Simulation summary

When the surface reaction SiH$_{2}$I$_{2}$* → SiHI$_{2}$* + H* on CoSi (100), Co/Si-terminated, carrying 1.9 EtCp per nm² beforehand (1.56 nm² surface supercell) is calculated with harmonic transition-state theory on RPBE//rev-vdW-DF2 (remark: it may split as it lands), the base-10 logarithm of the forward reaction rate constant in s⁻¹ at 200 °C is 11.7, the base-10 logarithm of the forward reaction rate constant in s⁻¹ at 300 °C is 12.0 and the base-10 logarithm of the forward reaction rate constant in s⁻¹ at 400 °C is 12.2.

We ran LAK ΔSCF on r2SCAN geometries on a Ga atom (neighbours O at 1.82, 1.84, 1.86 and 1.87 Å; nearest metal Zn at 2.76 Å; 3.96 Å from the defect) at an O vacancy (charge +2; the missing O was bonded to 2 Ga and 1 Zn; nearest metals Zn at 2.2 Å, Ga at 2.4 Å, Ga at 2.9 Å, Zn at 3.3 Å and Ga at 3.3 Å) in amorphous Ga-Zn oxide (Ga:Zn = 5:1) (remark: not checked against measurements; a learned potential made the glass; includes a lasting rearrangement of the glass; without the cell's charged background, about 0.2 eV higher per unit of positive charge) and found that its Ga 2p BE shift vs. mean Ga BE of the defect-free film is 0.28 eV.

When C on N's site next to O on N's site in h-BN [P63/mmc] (at the measured lattice, charge +1, spin 1/2, about Cs symmetry, nucleus: B with 1 N at 1.40 Å, 1 C at 1.49 Å and 1 O at 1.49 Å, 1.49 Å from the atom with the most spin) is calculated with hybrid DFT (HSE06), the ¹¹B quadrupolar coupling constant C$_{Q}$ is -3.96 MHz, the electric field gradient asymmetry parameter is 0.81, the ∫(ρ↑ − ρ↓) dV over the atom's Voronoi cell is 0.060 electrons, the atomic s spin population ρ$_{s}$ (PAW sphere) is -0.003 electrons and the integrated p spin density inside the atomic PAW sphere is 0.018 electrons.

When an ordered monolayer of the phosphonic acid C2H7O3P (R-PO(OH)2 → RPO3H* + H*, R = ethyl, H* on a surface anion) on clean GaN(10$\bar{1}$0) surface (3.04 molecules per square nanometre, with 1 in the computational cell) is calculated with BEEF-vdW on rev-vdW-DF2 geometries (remark: this kind of calculation missed its lab check; such changes were mostly too negative; protons moved, so the layer isn't quite the equation's product), the work function change upon coating (vacuum level shift, no band bending) is 0.52 eV.

We ran DFT (r2SCAN) on a Zn atom (bonded to 4 O; 3.42 Å from the defect) (the higher in coupling of 2 such) at an O vacancy with one H 2.5 Å away (charge -1; as H on metal; the missing O was bonded to 1 Ga and 2 Zn; the metals nearest to the vacant site are Zn at 1.3 Å, Ga at 1.7 Å, Ga at 2.8 Å, Zn at 2.9 Å and Zn at 3.4 Å) in amorphous In-Ga-Zn oxide (In:Ga:Zn = 1:3:6) (remark: such values missed their lab check; a learned potential made the glass; metals trap two of the electrons, and in HSE06 such forms are almost never as stable as charge +1) and found that its ⁶⁷Zn quadrupolar coupling constant C_Q is 21.2 MHz and its quadrupolar asymmetry parameter η$_{Q}$ is 0.31.

We ran hybrid DFT (HSE06) on the (Hf$_\text{Si}$–F$_\text{O}$) defect complex in alpha-quartz SiO$_{2}$ (N↑ − N↓ equivalent to 0 μB at q = +1 and 1 μB at q = 0, higher-lying local minimum at q = +1) (remark: it has rearranged away from the named sites; one charge is never the lowest (negative U); one vibration describes it poorly; such values missed their lab check) and found that its Huang-Rhys parameter for charge state +1, from the relaxed geometry of charge state 0 is 110, its effective vibrational energy ħΩ of the charge +1 state along the +1/0 configuration coordinate is 33 meV, its effective vibrational energy ħΩ of the charge 0 state along the +1/0 configuration coordinate is 31 meV and its free-to-bound emission linewidth at 0 K (hole capture in charge state 0) is 0.72 eV.

We ran ωB97M-V//ωB97X-D3(BJ) on the gas-phase ligand-exchange reaction IrF$_{6}$ + Ga(CH$_{3}$)$_{3}$ → Ir(CH$_{3}$)F$_{5}$ + Ga(CH$_{3}$)$_{2}$F (remark: not checked against measurements; strong spin-orbit coupling is left out) and found that its enthalpy change of the reaction at 298 K is -135.4 kJ mol⁻¹, its Gibbs free energy of reaction at 100 °C and 1 bar is -148.9 kJ mol⁻¹, its Gibbs free energy of reaction at 200 °C and 1 bar is -152.2 kJ mol⁻¹, its Gibbs free energy of reaction at 300 °C and 1 bar is -155.4 kJ mol⁻¹ and its Gibbs free energy of reaction at 400 °C and 1 bar is -158.6 kJ mol⁻¹.

When an MFM capacitor at V = 0 (film: Pca21 Hf$_{0.5}$Zr$_{0.5}$O$_{2}$ (111), both electrodes: Ru (0001)) (6-cation-layer film, cation-ordered, strained hcp Ru electrodes matching the film, abrupt single domain, cubic fluorite taken as zero polarization, Al in place of Ru in the top electrode's first plane, the top interface at the head of P) is calculated with HSE06 band edges on the r2SCAN+rVV10 line-up (remark: this method missed its lab check), the electron Schottky barrier height with polarization pointing away from the interface is 2.14 eV, the Φ$_{n}$ (P pointing toward the interface) is 1.82 eV, the p-type SBH (polarization away from the interface) is 3.59 eV and the hole Schottky barrier height with polarization pointing toward the interface is 3.91 eV.

When a Ga dangling bond (backed by two As and one O) near the interface of Al2O3 on cation-terminated In0.5Ga0.5As(001) (0.5 Å into the In0.5Ga0.5As from interface 2, the lower cation-terminated (001) face of In0.5Ga0.5As against Al2O3, total charge 0, reaction: Ga• + HF → Ga-F + H) is calculated with r2SCAN+rVV10 (remark: one path at one site in one model; not checked against measurements), the energy of the separated products relative to the separated reactants is 0.33 eV.

We ran r2SCAN with HSE06 band edges on Fe on Ta's site in Aurivillius-phase SrBi2Ta2O9 [Cmc21] (in the growth that favours it most, with chemical potentials relative to the elements of -2.59 eV for Fe and -8.85 eV for Ta) (remark: not checked against measurements) and found that its energy of formation for net charge 0 with the electron chemical potential at the VBM is 1.75 eV, its energy of formation for net charge -1 with the electron chemical potential at the VBM is 3.08 eV, its energy of formation for net charge -2 with the electron chemical potential at the VBM is 4.62 eV, its energy of formation for net charge -3 with the electron chemical potential at the VBM is 8.05 eV and its formation energy for E$_{F}$ in the middle of the band gap is 0.85 eV.

When a Cl atom (in BCl; bonded to B) of the adsorbed product of the step O-H* + O-BCl2* → (O)2BCl* + HCl (earlier: BCl3 binds at O-H and loses Cl as HCl) on amorphous InGaZnO$_{4}$ with 6.9 OH groups/nm² (surface coverage 0.86 nm⁻²) is calculated with r2SCAN on r2SCAN+rVV10 geometries (remark: one small patch, and a learned potential made the glass; the surface is metastable, as it has a lower form; the product may have lower forms), the ground-state QTAIM charge of Cl is -0.74 e, the q$_{Bader}$(Cl) with the core hole (hole charge included) is 0.04 e and the number of electrons gained by the adsorbate on core-hole formation from Bader analysis, which overestimates the charge transfer is 0.22.

We ran DFT (r2SCAN) on a Ga atom (neighbours O at 1.84, 1.85 and 1.85 Å; H at 1.61 Å; nearest metal Ga at 3.08 Å; 1.61 Å from the defect) at an O vacancy holding two H (charge 0; as two H on metals; the missing O was bonded to 1 In and 2 Ga; nearest metals Ga at 1.8 Å, In at 2.2 Å, Ga at 2.4 Å, Ga at 3.4 Å and Ga at 3.8 Å) in a-InGaZnO (In:Ga:Zn = 2:3:1) (remark: not checked against measurements; a learned potential made the glass; with the core hole its sign may differ) and found that its ΔE$_{B}$(Ga 1s, initial state) with respect to the pristine-film Ga average is -0.02 eV and its defect-induced initial-state shift in the Ga 1s binding energy of the same atom is 0.20 eV.

When a Zn atom (neighbours O at 1.87, 1.88 and 1.88 Å; nearest metal Zn at 2.99 Å; 2.47 Å from the defect) at an O vacancy (charge +2; the missing O was bonded to 4 Zn; nearest metals Zn at 1.9 Å, Zn at 2.0 Å, Zn at 2.2 Å, Zn at 2.5 Å and Zn at 3.4 Å) in amorphous In-Ga-Zn oxide (In:Ga:Zn = 1:1:4) is calculated with HSE06 ΔSCF on r2SCAN geometries (remark: not checked against measurements; a learned potential made the glass; includes a lasting rearrangement of the glass; without the cell's charged background, about 0.2 eV higher per unit of positive charge), the Zn 2p BE shift vs. mean Zn BE of the defect-free film is 0.81 eV.

We ran DFT (PBEsol) on the band of the Ir-H stretch of IrH bonded to 9 Ir (one mode per cell) at the reacting site before the step C5H5* + H* → CpH (earlier: CpH dissociates at a bond to H) on bare Ir(111) (1.0 nm² cell) (remark: not checked against measurements) and found that its IR intensity per cell with the field normal to the surface is 1.4 km/mol.

When Mo$_\text{Ga}$ in monoclinic Ga$_{2}$O$_{3}$ (Ga site, CN = 6 (O), d$_{avg}$ = 2.00 Å, M = 1 μB (q = +2), 2 μB (q = +1)) is calculated with DFT (r2SCAN) (remark: from an extrapolated curve; such barriers missed their lab check, and real ones can be far lower), the classical electron-capture energy barrier from the crossing of the configuration-coordinate curves, initial charge +2 is 0.14 eV.

When acid hydrolysis of the Hf–O bond in the HfO$_{2}$ cluster model Hf(OH)$_{3}$-OHf(OH)$_{3}$ by aqueous H$_{3}$O⁺ (2 additional explicit water molecules, 1 M etchant, hydrolysis) is calculated with PBE0-D3(BJ)/SMD//B3LYP-D4 (remark: this method missed its lab check; the metal has fewer neighbors than in many solids, so may react far more easily than its film; the metal may hold too few waters; ωB97M-V's barriers on metals are below measured ones; forms with a further bridge, which can be much lower, were left out), the free energy of activation ΔG$_{act}$ (25 °C, max. rise from reactants or any prior minimum) is 49.1 kJ mol⁻¹ and the log10 of the pseudo-first-order Eyring rate constant per bond in s⁻¹ at 25 °C and 1 mol/L etchant is 4.2.

When the etch step (*Si)(*SiH)2SiH + F2(g) → (*Si)(*SiH)2SiF + HF(g) (F2 replacing H) on Si(110), with one H on each top Si atom (1.25 nm² cell) is calculated with r2SCAN+rVV10 (remark: its k-points omit Γ, so the gap may be too wide), the calculated pre-reaction bandgap of the thin slab with surface states is 2.07 eV and the calculated band gap E$_{g}$ of the thin slab after reaction (surface states included, any gas-phase product removed) is 2.08 eV.

We ran DFT (r2SCAN) on Na$_\text{Al}$ in ordered Ga$_{0.75}$Al$_{0.25}$P [P$\bar{4}$3m, no. 215] (atomically ordered alloy) (remark: this charge state isn't settled) and found that its d$_{min}$(Na–Ga), q = +4 is 2.51 angstrom, its Na displacement from the ideal lattice site, charge state +4 is 2.45 angstrom, its d$_{min}$(Na–P), q = -1 is 2.58 angstrom, its Na displacement from the ideal lattice site, charge state -1 is 0.28 angstrom, its d$_{min}$(Na–P), q = -2 is 2.55 angstrom and its Na displacement from the ideal lattice site, charge state -2 is 0.02 angstrom.

We ran hybrid DFT (HSE06) on Re on Al's site in α-Al2O3 [R-3c] (charge -1, spin 1/2, about C1 symmetry, nucleus: O with 3 Al at 1.79 to 1.94 Å and 1 Re at 2.08 Å, 2.08 Å from the atom with the most spin) and found that its Fermi contact hyperfine coupling a$_{iso}$ of ¹⁷O is 2.60 MHz, its ¹⁷O dipolar hyperfine coupling T (A∥ = a$_{iso}$ + 2T) is -5.44 MHz, its ¹⁷O quadrupole coupling constant is 2.54 MHz, its electric field gradient asymmetry parameter is 0.60, its ∫(ρ↑ − ρ↓) dV over the atom's Voronoi cell is 0.049 electrons and its integrated p spin density inside the atomic PAW sphere is 0.013 electrons.

When zirconium-doped rutile GeO$_{2}$ (P42/mnm), 2.08% Ge-site substitution, 7.5×10²⁰ cm⁻³ (non-SOC calculation, ordered array of neutral impurities, host at its undoped r2SCAN lattice constants) is calculated with DFT (r2SCAN) (remark: not checked against measurements), the mean energy of the lowest Zr d resonance in the conduction band relative to the VBM is 4.33 eV, the bottom of the lowest-lying zirconium d band within the conduction band, with respect to the VBM is 4.24 eV, the top of the lowest Zr d level in the conduction band above the valence band edge is 4.37 eV, the filling of the lowest Zr d level in the conduction band is 0.0 % and the share on Zr of the lowest Zr d level in the conduction band is 63 %.

When a Ti atom (bonded to 4 Cl, and to 4 W of the surface) of intact adsorbed TiCl4 on uncovered (110) face of tungsten (surface coverage 0.88 nm⁻²) is calculated with r2SCAN ΔSCF on r2SCAN+rVV10 geometries (remark: its lab check passed, but had no case like this; its calibration, in a metal, may not carry over; at best metastable, as a reacted form is lower; less sure for a transition metal in a compound), the binding energy of the Ti 2p3/2 photoemission line (zero at the Fermi level, calibrated using one measured line) is 454.43 eV.

When lateral Ge diffusion within the coincidence-lattice interface of Ir(111) on Ti-terminated TiN(111) (16:13 supercell match, relative rotation 13.9°, with the strain (0.8% and 0.8%) applied to TiN) is calculated with RPBE (remark: the same calculation in r2SCAN missed its lab check; an idealized interface; metastable, as the host can rebuild around the defect), the migration energy of the Ge–vacancy pair on Ir sites along [$\bar{1}$01] is 2.21 eV and the migration energy of the Ge–vacancy pair on Ir sites along [1$\bar{2}$1] is 2.21 eV.

When an O atom (bonded to 3 In and 1 Zn; 3.15 Å from the defect) at an O vacancy (charge 0; the missing O was bonded to 2 In and 1 Zn; nearest metals In at 2.0 Å, Zn at 2.3 Å, In at 2.6 Å, Zn at 2.6 Å and In at 3.0 Å) in amorphous In-Ga-Zn oxide (In:Ga:Zn = 2:1:3) is calculated with LAK on r2SCAN geometries (remark: such values missed their lab check; a learned potential made the glass; it may ionize in a larger cell), the C_Q (e²qQ/h) of ¹⁷O is 2.81 MHz.

When the removal of one surface atom as LaBr3(g) on surface-hydroxylated hexagonal La$_{2}$O$_{3}$(0001) with a rearranged, OH-bearing structure, after replacement of 10.0 × 10¹⁴ OH/cm² with Br (surface unit cell of 1.20 nm²) is calculated with r2SCAN+rVV10 (remark: not checked against measurements; a rebuilt layer, which a real surface needn't reach; an upper bound), the removal energy at the easiest site found, with any ligands taken from the surface is 6.14 eV.